Calculated properties

compound & symmetry & theory & result \\
\hline
UPt & Cmcm & r²SCAN & states at Fermi level with spin-orbit coupling 1.36 per eV per atom \\
BaBi$_{5}$ & Immm & r2SCAN+rVV10 & states at Fermi level with spin-orbit coupling 0.54 per eV per atom \\
NiMn$_{3}$O$_{8}$ & R-3m & r2SCAN+U+rVV10 & energy above hull 130 meV/atom; density 4.73 g/cm³ \\
Lu$_{3}$PO$_{3}$ & C2/m & r²SCAN & volume 16 Å³ per atom \\
VCrMnAl & F-43m & r²SCAN & colour CIELAB (L*) 75; colour CIELAB (a*) 1; colour CIELAB (b*) -5; colour CIELAB (C*) 5 \\
Pd$_{9}$SnBi$_{2}$ & P4/mmm & r²SCAN & calculated band gap with spin-orbit coupling 0.00 eV \\
Nb2SiTe4 & P-1 & r2SCAN+rVV10 & mean Bader basin volume (Nb) 14.8 Å³; mean Bader basin volume (Si) 16.1 Å³; mean Bader basin volume (Te) 33.8 Å³ \\
Au$_{3}$AsS$_{3}$ & R3c & r2SCAN shifted to the HSE06 gap & refractive index at 589 nm (across c) 3.24; refractive index at 589 nm (along c) 3.17 \\
Ba$_{2}$Ti$_{3}$Ta$_{4}$O$_{18}$ & P2$_{1}$/c & r²SCAN & mean Bader basin volume (Ba) 23.4 Å³; mean Bader basin volume (Ti) 7.0 Å³; mean Bader basin volume (Ta) 9.0 Å³; mean Bader basin volume (O) 13.3 Å³ \\
Y$_{5}$ScP$_{6}$ & C2/m & r²SCAN & mean Bader charge (Y) 1.85 e; mean Bader charge (Sc) 1.75 e; mean Bader charge (P) -1.84 e \\
hexagonal BaZrSe$_{3}$ & P6$_{3}$/mmc & r2SCAN+rVV10 & states at the Fermi level 0.042 per eV per atom \\
Eu2GaO3F & P4/nmm & r²SCAN & absorption of a small sphere in water (400 to 700 nm) 8.7 μm²/μm³; absorption of a small sphere in water (700 to 1350 nm) 2.1 μm²/μm³ \\